Simulation summary

A neutral H interstitial in Sc2PAs (P4/mmm) (32-atom cell) was studied in DFT (PBEsol), where its density of electronic states g(E) within roughly 0.4 eV on either side of the Fermi level equals 0.166 states/eV per atom.
A freestanding sheet of NiCO5 (No. 1) (1-layer) was studied in r2SCAN+rVV10, where its average nearest-neighbour interatomic distance equals 1.357 Å, its thickness t measured between outermost atomic centres equals 3.690 Å, its lattice constant a equals 3.092 Å and its cell parameter along the b axis equals 4.421 Å.
the (001) BaAg2GeS4 surface (No. 23) (t_film = 4.0 Å) was studied in HSE12, where its valence band maximum below the vacuum level equals 6.5 eV.
A neutral N interstitial in LaAg5 (F-43m) (24-atom cell) was studied in DFT-LDA, where its density of electronic states g(E) within roughly 0.4 eV on either side of the Fermi level equals 0.455 states/eV per atom.
Within r2SCAN+SOC, the (100) Ta3Mo surface (No. 51) (t_film = 9.2 Å) is found to have a work function φ of 4.8 eV.
layered LiMoO2 (R-3m) was studied in r2SCAN meta-GGA, where its formation energy from the elements equals -2.0 eV/atom.
Within SOGGA, Ni6CuAgSnPb11 (No. 6) (remark: doubtful: it includes the strain energy of another functional's geometry) is found to have an energy of mixing ΔE_mix (reference states: Ni6Cu2SnPb11 and Ni6Ag2SnPb11, both in space group Pm) of 2.659 meV/atom.
Within MACE-MPA-0 (machine-learned potential), neutral antisite La on the Na sublattice (LaNa) (site 2 of 2) in Na2LaTlI6 (No. 146) (30-atom host supercell, chemical potentials taken from the elemental phases) is found to have an E_form of 0.6 eV.
A neutral missing Y atom (VY) in Y3PdAuAgIn3 (No. 143) (simulation box of 27 atoms) was studied in HSE06 hybrid DFT (remark: doubtful), where its density of electronic states g(E) within roughly 0.4 eV on either side of the Fermi level equals 0.422 states/eV per atom.
the (001) Mn2Fe5 surface (No. 2) (t_film = 12.3 Å) was studied in HSE12s, where its magnetic moment equals 3.4 μ_B/atom.
YAuAl (No. 62) was studied in MS0, where its density of electronic states g(E) within roughly 0.4 eV on either side of the Fermi level equals 0.494 states/eV per atom.
Within vdW-DF3-opt2, a neutral missing In atom (VIn) in Sr5Ag2In (No. 69) (32-atom host supercell, chemical potentials taken from the elemental phases) (remark: doubtful: it includes the strain energy of another functional's geometry) is found to have an E_form of 1.6 eV.